Calculated properties

| Formula | Space group | Method | Field gradient Vzz (Co) [×10²¹ V/m²] | Field gradient's asymmetry (Co) | Quadrupole coupling size (Co) [MHz] | Highest NQR line (Co) [MHz] | Field gradient Vzz (C) [×10²¹ V/m²] | Field gradient's asymmetry (C) |
|---|---|---|---|---|---|---|---|---|
| DyCoC₂ | Amm2 | r2SCAN meta-GGA | 8.60 | 0.24 | 87.4 | 18.6 | -2.75 | 0.94 |